Calculated properties

[GGA-PBE] ZnInAlS₄ [R3m, No. 160]: formation energy from the elements = -0.73 eV per atom
[r²SCAN+D3(BJ)] 3R-molybdenum disulphide, sheet, 2 monolayers: energy of cleavage = 0.46 J/m2